Simulation summary

tetragonal LiLaSb₂ (P4/nmm), -2.25% biaxial strain in the (001) plane, other dimensions held / PBE / computed electronic band gap: 0.00 eV